With PBEsol, we obtain for hcp K (space group P6₃/mmc, No. 194) (remark: doubtful) an energy relative to the body-centred cubic (bcc) structure of -7.39 meV atom⁻¹.